AcHFI (R3m, no. 160) by HSE06+BSE => binding energy of the lowest zero-momentum exciton 0.729 eV, optical gap (lowest bright exciton) 4.552 eV, index of refraction n at a wavelength of 589 nm accounting for electron-hole attraction 2.234
HfZrO4 (P21), 4 + 4 superlattice by HSE06+BSE => binding energy of the lowest zero-momentum exciton 0.537 eV, index of refraction n at a wavelength of 589 nm accounting for electron-hole attraction 2.255
LaLuV2O8 (P2/c), 2 + 2 superlattice by HSE06+BSE (remark: doubtful) => binding energy of the lowest zero-momentum exciton 1.119 eV, optical gap (lowest bright exciton) 3.832 eV, index of refraction n at a wavelength of 589 nm accounting for electron-hole attraction 2.154
TaLaO4 (P2/c, no. 13) by HSE06+BSE (remark: doubtful) => binding energy of the lowest zero-momentum exciton 1.102 eV, optical gap (lowest bright exciton) 5.084 eV, index of refraction n at a wavelength of 589 nm accounting for electron-hole attraction 2.123